First-principles data

[r2SCAN] trigonal PtSi4C4Sn [P3m1], +1% isotropic strain within the (11-20) plane: computed band gap Eg = 0.00 eV